First-principles data

Within r2SCAN+U+rVV10, TiTaF7 (titanium tantalum fluoride) (space group C2/m, No. 12) is found to have a density of 5.24 g/cm³ and an energy above competing phases of 25 meV/atom.